r²SCAN+SOC gives Pt3Ag2 (space group R-3m) a density of states N(E) averaged over approximately EF ± 0.2 eV of 0.714 states/eV per atom.

GGA-PBEsol gives a (110)-oriented surface of PtNi2CuAl4 (space group #99) (10.3 Å thick film) a density of states N(E) averaged over approximately EF ± 0.2 eV of 0.372 states/eV per atom.

HSE06 predicts that a (10-10)-oriented surface of Ba5Ca (space group #189) (12.8 Å thick film) (remark: doubtful: the cells may differ in a second way, such as a distortion that only some of them made, so their differences needn't come from the stated change) has a density of states N(E) averaged over approximately EF ± 0.2 eV of 1.376 states/eV per atom.

r²SCAN predicts that a (010)-oriented surface of YPtAg (space group #63) (14.3 Å thick film) has a density of states N(E) averaged over approximately EF ± 0.2 eV of 0.440 states/eV per atom.

r²SCAN predicts that a (010)-oriented surface of Y6P5As (space group #12) (17.9 Å thick film) has a density of states N(E) averaged over approximately EF ± 0.2 eV of 0.139 states/eV per atom.

LDA gives a (010)-oriented surface of TaWN2 (space group #36) (8.7 Å thick film) a density of states N(E) averaged over approximately EF ± 0.2 eV of 0.360 states/eV per atom.

r²SCAN+D3(BJ)-ATM predicts that AgSn5Sb4 (space group #139) has a density of states N(E) averaged over approximately EF ± 0.2 eV of 0.494 states/eV per atom.

HSE06 gives the (10-10) surface of Mg3La3PdIn2 (space group P-62m) (13.2 Å film) a density of states N(E) averaged over approximately EF ± 0.2 eV of 0.891 states/eV per atom.

HSE12 predicts that Co2Pt3Cu (space group #123) has a density of states N(E) averaged over approximately EF ± 0.2 eV of 0.311 states/eV per atom, a spin polarization around the Fermi energy of -29.09 % and a largest single-site spin moment (m_max) of 2.520 μB.

r²SCAN gives the (100) surface of Fe3Ni2 (space group Pmna) (8.0 Å film) a density of states N(E) averaged over approximately EF ± 0.2 eV of 0.873 states/eV per atom, a spin polarization around the Fermi energy of -68.46 % and a largest single-site spin moment (m_max) of 3.048 μB.

GAM predicts that Ti2TaW2Mo4 (space group #12) has a density of states N(E) averaged over approximately EF ± 0.2 eV of 0.817 states/eV per atom.

r²SCAN gives a (100)-oriented surface of LaCu2GaSn (space group #129) (8.7 Å thick film) a density of states N(E) averaged over approximately EF ± 0.2 eV of 0.661 states/eV per atom.

LDA gives a (110)-oriented surface of V2MoCr (space group #225) (10.5 Å thick film) a density of states N(E) averaged over approximately EF ± 0.2 eV of 1.030 states/eV per atom.

GGA-PBEsol predicts that the (100) surface of BaMgAg2In (space group I-4m2) (6.8 Å film) (remark: doubtful) has a density of states N(E) averaged over approximately EF ± 0.2 eV of 0.464 states/eV per atom.

HSE06 gives a (110)-oriented surface of Ti4IrAu (space group #123) (4.3 Å thick film) a density of states N(E) averaged over approximately EF ± 0.2 eV of 0.805 states/eV per atom.

GGA-PBEsol predicts that a (111)-oriented surface of Hf3Si (space group #221) (4.9 Å thick film) has a density of states N(E) averaged over approximately EF ± 0.2 eV of 1.531 states/eV per atom.

MS-B86bl predicts that V6Mo2Mn (space group #12) has a density of states N(E) averaged over approximately EF ± 0.2 eV of 0.999 states/eV per atom.

GGA-PBEsol predicts that the (110) surface of Co2Pt2NiAl (space group P4mm) (5.7 Å film) has a density of states N(E) averaged over approximately EF ± 0.2 eV of 1.296 states/eV per atom, a spin polarization around the Fermi energy of -54.07 % and a largest single-site spin moment (m_max) of 2.081 μB.

LDA gives Ba3Au4 (space group #71) a density of states N(E) averaged over approximately EF ± 0.2 eV of 0.559 states/eV per atom.

HSE06 gives a (100)-oriented surface of Sc2ZrIn (space group #139) (8.8 Å thick film) a density of states N(E) averaged over approximately EF ± 0.2 eV of 1.258 states/eV per atom.

HSE06 predicts that a (001) film of BaMg2Au (about 13 Å thick (on the ordered crystal's own axes), with Li for the outermost Mg) has a density of states N(E) averaged over approximately EF ± 0.2 eV of 0.552 states/eV per atom.

GGA-PBEsol gives a (100)-oriented surface of LaRhGa3 (space group #107) (8.6 Å thick film) a density of states N(E) averaged over approximately EF ± 0.2 eV of 0.601 states/eV per atom.

GGA-PBEsol predicts that Ru4Ni3 (space group #12) has a density of states N(E) averaged over approximately EF ± 0.2 eV of 1.100 states/eV per atom.

HSE06 gives a (001)-oriented surface of Hf2Zr2Nb3N7 (space group #12) (14.0 Å thick film) a density of states N(E) averaged over approximately EF ± 0.2 eV of 0.257 states/eV per atom.